Computed values

1. KIn2O3 (space group I4/mmm): HSE06 calculated least direct gap 2.34 eV, calculated band gap with spin-orbit coupling 2.32 eV